* GaNbO4 [I41md], (110) surface, 7.0 Å film: hybrid DFT (HSE06) mean distance to the nearest neighbour 1.873 Å, distance between the film's outermost nuclei 6.588 Å, shortest distance between two atoms 1.819 Å
* tetragonal Ca2Cu3AlGe4 [P-4m2], Ge_Cu (q = 0) (8-fold site), 30-atom cell: HSEsol density of states within about 0.4 eV of the Fermi level 0.189 states/eV per atom
* pseudobrookite-type MgTi2O5, Fe_Mg, 1 in 6: hybrid DFT (HSE06) computed widest gap near the Fermi level 1.674 eV, computed gap between filled and empty levels 1.670 eV, net spin moment of the cell 4 μB, largest spin moment on one atom 3.531 μB [experiment: undoped MgTi2O5 (pseudobrookite, Cmcm): band gap 3.4 eV]
* tetragonal Mn2Pd3 [I4/mmm]: PBEsol+SOC (remark: not the ground state) density of states within about 0.2 eV of the Fermi level 0.478 states/eV per atom, largest spin moment on one atom 3.896 μB, largest orbital moment on one atom, in size 0.030 μB [experiment: Mn0.80Pd1.20 (alloy, CuAuI type, P4/mmm): ordered moment 4.2 μB (for Mn, 298 K, neutron diffraction)]
* orthorhombic LaYSc2O6 [Pmn2_1], Sc_Y (q = 0), 40-atom cell, from the pure elements: SevenNet-l3i5+D3(BJ) (machine-learned potential) defect formation energy 0.7 eV
* In2TeSe [P-6m2]: SevenNet-0+D3(BJ) (machine-learned potential) shear modulus (Hill average) 9.19 GPa, Young's modulus (Hill average) 24.85 GPa, elastic constant C11 50.21 GPa, elastic constant C12 24.42 GPa, elastic constant C13 15.27 GPa, elastic constant C33 43.50 GPa
* tetragonal NbMo4(101) surface [I4/m], 8.6 Å film: hybrid DFT (HSE06) density of states within about 0.2 eV of the Fermi level 0.581 states/eV per atom
* rhombohedral K5AuP2(11-20) surface [R-3m], 8.3 Å film: vdW-DF2 (remark: doubtful: it includes the strain energy of another functional's geometry) surface energy 0.5 J/m²